{"formula": "tetragonal SrTaIr2Al", "sg": "No. 119", "xc": "DFT (PBEsol)", "lowest optical phonon at the zone centre (negative if imaginary) [cm⁻¹]": 116.7}
{"formula": "orthorhombic RbSr2TaO5", "sg": "No. 71", "xc": "DFT (PBEsol)", "formation energy [eV per atom]": -2.81}
{"formula": "tetragonal La2Pd2Sn", "sg": "No. 127", "case": "(100) surface plane, t_film = 11.7 Å", "xc": "SevenNet-l3i5 (machine-learned potential)", "surface energy [J/m²]": 0.81}
{"formula": "trigonal ditantalum carbide", "sg": "No. 162", "case": "(11-20) surface plane, t_film = 10.7 Å", "xc": "r2SCAN meta-GGA", "mean distance to the nearest neighbour [Å]": 2.141, "distance between the film's outermost nuclei [Å]": 9.455, "shortest distance between two atoms [Å]": 2.058}
{"formula": "tetragonal AgIn2Sn2", "sg": "No. 107", "case": "(110) surface plane, t_film = 11.5 Å", "xc": "DFT-LDA", "remark": "doubtful: it includes the strain energy of another functional's geometry", "surface energy [J/m²]": 0.55}
{"formula": "trigonal TiTaW", "sg": "No. 156", "case": "(11-20) surface plane, t_film = 6.8 Å", "xc": "vdW-DF", "remark": "doubtful: it includes the strain energy of another functional's geometry", "surface energy [J/m²]": 2.39}
{"formula": "β-gallium monosulfide", "sg": "No. 194", "case": "substitutional Al impurity at the S site, site fraction 1/16", "xc": "r2SCAN+rVV10", "lattice constant a [Å]": 3.613, "lattice constant c [Å]": 14.96, "mean distance from the doped site to its 3 nearest neighbours [Å]": 2.485, "change in volume per atom [%]": -1.825}
{"formula": "monoclinic In2Ga5As6Sb", "sg": "No. 8", "case": "neutral As monovacancy (site 4 of 6), relative to the pure elements, supercell of 42 atoms", "xc": "MACE-MPA-0+D3(BJ) (machine-learned potential)", "formation energy [eV]": 2.35}